Computed values

According to r2SCAN, shandite-type Ni₃In₂S₂ has a volume of 16.1 A^3/atom.
At the HSE06 level, Ca₂ScIn₂GaO₈ (Cm, No. 8) shows a computed E_g of 3.27 eV.
According to ensemble Monte Carlo (on r2SCAN's valleys corrected by HSE06), In₄AsP₃ (P6₃mc, No. 186) (bands: hse06, direction: fastest, kelvin: 300, field: 100, length: 50) has a maximum of the electron velocity–field curve of 2.60 10⁷ cm/s, an applied field needed to bring electrons to 90% of their highest drift velocity of 6.5 kV/cm, a field E_p at the maximum of the electron velocity-field characteristic of 8.8 kV/cm, an electron drift velocity reduction from E_peak to 2E_peak of 34 %, an electron drift velocity under an applied field of 100 kV/cm of 0.69 10⁷ cm/s and an ensemble-averaged electron energy at a field strength of 100 kV/cm of 0.911 eV.
According to r2SCAN, Ba6NiIn2 (P21/c) (wavelength: 633, thickness: 10) has a CIE b* of 8, a C* (CIE L*C*h) of 9, a solar absorptivity of a planar surface of 49 %, a visible light transmittance of a film 10 nm thick of 40 %, an energy width of the hyperbolic regime of 0.00 eV and a ΔR between polarizations at 633 nm of 10 points.
At the r2SCAN level, MgZnBr₄ (Cmcm, No. 63) shows a lattice thermal conductivity along the a axis at 300 K from the Boltzmann transport equation with r2SCAN of 1.75 W/m-K, a r2SCAN lattice thermal conductivity κ_L in the b direction at 300 K from the phonon Boltzmann equation of 1.50 W/m-K, a κ_ph ∥ c (300 K, BTE, r2SCAN) of 1.32 W/m-K, a phonon mean-free-path at a normalised accumulated thermal conductivity of 0.5 at 300 K (Peierls–Boltzmann equation, r²SCAN) of 18.0 nm, an isotopically pure average lattice thermal conductivity at 300 K (r2SCAN, BTE) of 1.53 W/m-K and a 4-phonon to total scattering rate ratio for heat-carrying modes (phonon BTE, r2SCAN, 300 K) of 12.0 %.
According to r2SCAN, the (100) surface of NaAu3Hf2O6 (C2/m) has an ionization energy of 5.32 eV.
At the PBEsol level, NiBeSi (Pnma, No. 62) shows a heat of formation of -0.40 eV/atom.
At the r2SCAN level, the (001) surface plane of HgCdSbP₃ (P4₁, No. 76) shows a surface energy σ of 0.36 J/m^2.
According to r2SCAN+rVV10, the (01-14) surface of Ca2PtInGaAs3 (P-3m1) has a work function Φ of 4.45 eV.
At the r2SCAN with the coupling to phonons level, LaPdSi3 (I4mm) (spin-orbit: if heavy) shows a r2SCAN electronic specific heat coefficient γ, including any spin-orbit correction of 4.07 mJ/(mol K²).
According to HSE06, Ce3N4 (I-43d) has a heat of formation of -1.21 eV/atom.
At the r2SCAN+U+rVV10 level, Cs₃MnBr₅ (I4/mcm, No. 140) shows a heat of formation of -1.81 eV/atom.
At the r2SCAN level, Fe₂TaSi (Fm-3m, No. 225) shows a heat of formation of -0.29 eV/atom.
At the PBEsol, Reuss's bound at 300 K level, DyYbMg₄Cd₂ (P-4m2, No. 115) shows a PBEsol-calculated K_Reuss at 300 K of 43.4 GPa.
According to HSE06, LiGa₂Al₄SnAs₇ (R3m, No. 160) (temperature: 300) has a c-axis κ_l at T = 300 K obtained by solving the BTE at the HSE06 level of 2.45 W/m-K.
According to the bands' velocities (r2SCAN, with PBEsol's spin-orbit correction), hafnium indium carbide MAX phase (P6₃/mmc, No. 194) (spin-orbit: if heavy) has a Drude plasma frequency calculated with r2SCAN of 4.11 eV.
According to r2SCAN, Mg₂CdAs₂ (I4₁/acd, No. 142) has a compression modulus of 54 GPa.
At the r2SCAN+rVV10 level, the (201) surface plane of carbon tetrafluoride phase II shows a surface energy σ of 0.10 J/m^2.
According to the Boltzmann equation for a metal (r2SCAN, scaled by Ziman's formula, with PBEsol's spin-orbit correction), Hf₂Nb₂C₃ (C2/m, No. 12) has an electrical resistivity due to phonon scattering at 77 K in the Ziman approximation, using r2SCAN with any correction for spin-orbit interaction of 2.21 μΩ-cm.
According to r2SCAN+rVV10, the (110) surface plane of Zn₃BeSe₄ (I-42m, No. 121) has a surface energy σ of 0.59 J/m^2.
At the r2SCAN+U level, MgNi₄O₈ (R-3m, No. 166) shows a maximum local moment m_max of 1.70 Bohr magnetons, a magnetic polarization J of 0.00 T and an energetic preference for ferromagnetism over the lowest-lying alternative ordering of -5 meV per magnetic atom.
According to r2SCAN, LuB4 (P4/mbm) has a net magnetization of 0.00 μB per atom.
According to r2SCAN, C11b niobium disilicide (spin-orbit: if heavy) has a r2SCAN electron-phonon resistivity at 300 K in the lowest-resistivity direction, including any SOC correction of 10.95 μΩ-cm, a resistivity anisotropy ρ_max/ρ_min (r2SCAN, with any spin-orbit correction) of 1.28, an electrical resistivity due to phonon scattering at 77 K in the Ziman approximation, using r2SCAN with any correction for spin-orbit interaction of 0.93 μΩ-cm, a d ln ρ_e-ph/dT at T = 300 K (r2SCAN, SOC-corrected where applicable) of 0.409 % per K, a Drude relaxation time at 300 K (r2SCAN, with any spin-orbit correction) of 13.8 fs and a plasma frequency (r2SCAN, with any SOC correction) of 5.47 eV.
According to r2SCAN, the (221) surface of Mg4P6N12Te (I-43m) (remark: may be polar) has a surface energy σ of 2.16 J/m^2.
At the r2SCAN level, TiBeSi (P6₃/mmc, No. 194) shows a heat of formation of -0.55 eV/atom.
At the AMSET without the carriers' screening of phonons (r2SCAN's bands fitted to HSE06's, with spin-orbit coupling) level, gallium(III) telluride (I-42d, No. 122) (temperature: 600, bands: hse06, carriers: holes, doping: 19) shows a p-type Seebeck coefficient S (10¹⁹ cm⁻³, 600 K, AMSET) of 390 μV/K, a p-type PF_max (AMSET, 600 K) of 8.8 μW/(cm K²), a doping-optimised p-type AMSET power factor along the most favourable axis at 600 K of 11.6 μW/(cm K²), an AMSET p-type PF_best/PF_worst at 600 K and the optimal doping for the best axis of 3.6 and a figure of merit zT at 600 K and optimal hole doping, using an assumed value of κ_l of 0.42.
At the rev-vdW-DF2 level, InSiSe₃ (R-3, No. 148) shows a ρ of 5.02 g/cm3 and a decomposition energy (negative if stable) of -48 meV/atom.
At the r2SCAN level, the (110) surface plane of potassium cuprate(III) (Pmmm, No. 47) shows a surface energy σ of 0.39 J/m^2.
According to Meep, on r2SCAN, CaBe2Ge2-type PrIr₂Si₂ has a dense-line contrast of the mask of 97.6 % and a mask ΔBF between two pitches of 5.9 nm.
According to r2SCAN, Ge₃SiO₈ (P3₂21, No. 154) has a lattice thermal conductivity along the a axis at 300 K from the Boltzmann transport equation with r2SCAN of 3.49 W/m-K, a r2SCAN lattice thermal conductivity κ_L in the b direction at 300 K from the phonon Boltzmann equation of 3.49 W/m-K, a κ_ph ∥ c (300 K, BTE, r2SCAN) of 8.57 W/m-K, a phonon mean-free-path at a normalised accumulated thermal conductivity of 0.5 at 300 K (Peierls–Boltzmann equation, r²SCAN) of 54.7 nm, an isotopically pure average lattice thermal conductivity at 300 K (r2SCAN, BTE) of 5.27 W/m-K and a 4-phonon to total scattering rate ratio for heat-carrying modes (phonon BTE, r2SCAN, 300 K) of 25.1 %.
According to r2SCAN, the (20-1) surface of Fe2CoNi3Pt3 (C2) has a work function Φ of 5.00 eV.
At the r2SCAN+rVV10 level, AlSiP (P3m1) shows a lightest principal electron mass of 0.33 m_e, a largest principal value of the conduction-band effective mass tensor of 0.37 m_e, an interband spacing to the next-higher band at the electron band edge of 0.46 eV, a minimum energy separation to the next conduction band for states near the CBM of 0.45 eV, an absolute CBM offset between spin channels of 0.00 eV and a m_h* along the lightest direction of 0.37 m_e.